With SCAN, we obtain for a sheet of B6C3SeS2 (remark: doubtful) an ionisation energy of 4.87 eV.
Calculations on a (110) film of ZrSnS4 (about 8 Å thick ({100} on the underlying cubic axes), with Te for the outermost S) with DFT (PBEsol) yield an ionisation energy of 5.63 eV.
Calculations on a 2D slab of GeSb2SeTe3 (R3m) (layer count 1) with DFT-LDA (remark: doubtful) yield an ionisation energy of 4.08 eV.
Calculations on the (11-20) face of K2CdZnBi2 (P-6m2) (7.2 Å thick layer) with DFT (PBEsol) yield an ionisation energy of 3.78 eV.